Task: estimate the LDA on r2SCAN+rVV10 geometries result for an orthorhombic (Pca2_1) Hf$_{0.5}$Zr$_{0.5}$O$_2$(001) ferroelectric capacitor with Ti-terminated TiN(111) electrodes at zero bias (8 cation planes thick, ordered alloy, rock-salt TiN strained to fit the film, abrupt single-domain model, polarization counted from cubic fluorite, with 1/2 H added for each outermost cation at its top interface, polarized toward the top interface) (remark: not checked against measurements; the reference film became distorted at an interface).
Answer: n-type Schottky barrier shift at the top interface with respect to the stoichiometric case 0.94 eV